[r2SCAN ΔSCF on r2SCAN+rVV10 geometries] Pt(111), with a quarter layer of O in fcc hollows (2×2), Ru atom (in C8H10O2Ru; bonded to 6 C, and to O of the surface) of the adsorbed product of the step Ru(dmbd)(CO)3 → Ru(dmbd)(CO)2* + CO* (dmbd = 2,3-dimethylbutadiene), coverage 0.94 per nm² (remark: not checked against measurements; the program warned about the relaxation's electronic state; the product may have lower forms; less sure for a transition metal in a compound): core-level Ru 3d5/2 binding-energy shift (relative to Ru bonded to 7 C in gaseous Ru(dmbd)(CO)3, after adding the adsorbate-free surface's work function) = -0.99 eV, initial-state part of the Ru 3d5/2 shift (relative to Ru bonded to 7 C in gaseous Ru(dmbd)(CO)3, after adding the adsorbate-free surface's work function) = 1.52 eV, final-state (screening) part of the Ru 3d5/2 shift (relative to Ru bonded to 7 C in gaseous Ru(dmbd)(CO)3, after adding the adsorbate-free surface's work function) = -2.51 eV